Simulation summary

* AuIrV$_6$ (Pm$\bar{3}$): r2SCAN N(E) within ~0.2 eV of E$_F$ 1.095 states/eV per atom